DFT results

formula, space group, method, remark, magnetic moment [μB/atom]
CLiZn, #164, r2SCAN meta-GGA, -, 0.00
NdYN2, Pna21, r2SCAN meta-GGA, 4f moments left out, 0.00
Sr13Bi6O4, P4/mmm, r2SCAN meta-GGA, -, 0.00
GaMo₃O₈Zn₂, #96, r2SCAN+U, -, 0.00
CO₇Ta₂, #10, r2SCAN meta-GGA, -, 0.00
InSe₂Y, #166, r2SCAN meta-GGA, -, 0.00
MoP₂ (molybdenum diphosphide), #6, r2SCAN meta-GGA, -, 0.00
Cl₃O₆Sb₅, #148, HSE06 hybrid DFT, -, 0.00
Ca₃Si₂Zn, #62, r2SCAN meta-GGA, -, 0.00
Cu₅Ga₂Zn, #25, r2SCAN meta-GGA, -, 0.00
BaC₂N₄Sr, #125, r2SCAN meta-GGA, -, 0.00
Sr2Nb2SiO7, Pmc21, r2SCAN meta-GGA, -, 0.00
LiHf2TaN4, P4/mmm, r2SCAN meta-GGA, -, 0.00
CsSc2ThAsTe3, P-3m1, r2SCAN meta-GGA, -, 0.00
Cu₂KSb, #12, vdW-DF3-opt2, -, 0.00
SrAl₁₂O₁₉ (strontium hexaaluminate), #194, r2SCAN meta-GGA, -, 0.00